* monoclinic HfO2 [P21/c], In on Hf's site, charge 0, spin 1/2, about C1 symmetry, nucleus: O with 2 Hf at 2.03 to 2.08 Å and 1 In at 2.09 Å, 2.72 Å from the atom with the most spin: HSE06 (remark: a lower, rearranged state exists) p contribution to the site's PAW-sphere spin magnetisation 0.027 electrons
* α-quartz silica [P3221], Fe_i, charge +2, spin 2, about C1 symmetry, nucleus: O with 2 Si at 1.65 to 1.68 Å and 1 Fe at 2.21 Å, 2.21 Å from the atom with the most spin: HSE06 p contribution to the site's PAW-sphere spin magnetisation 0.021 electrons
* α-aluminum oxide [R-3c], (V_Al–N_O) defect complex, charge -3, spin 1/2, about C1 symmetry, nucleus: O with 3 Al at 1.76 to 1.85 Å, 2.7 Å from the atom with the most spin: HSE06 p contribution to the site's PAW-sphere spin magnetisation 0.012 electrons
* beta-silicon nitride, V_Si, charge -1, spin 1/2, about C1 symmetry, nucleus: N with 3 Si at 1.73 to 1.75 Å, 2.85 Å from the atom with the most spin: HSE06 p contribution to the site's PAW-sphere spin magnetisation 0.015 electrons
* α-gallium nitride, Li_Ga, charge -1, spin 1/2, about C3v symmetry, nucleus: N with 3 Ga at 1.88 to 1.90 Å and 1 Li at 1.96 Å, 3.44 Å from the atom with the most spin, mean of 3 alike: HSE06 p contribution to the site's PAW-sphere spin magnetisation 0.016 electrons
* IGZO [P2/m], (V_Zn–N_O) defect complex, Ga and Zn ordered in rows, charge -2, spin 1/2, on the O site with 2 Ga and 2 Zn at a mean 2.03 Å, about Cs symmetry, nucleus: O with 1 Ga at 2.06 Å and 3 In at 2.18 to 2.20 Å, 2.79 Å from the atom with the most spin, mean of 2 alike: HSE06 p contribution to the site's PAW-sphere spin magnetisation 0.018 electrons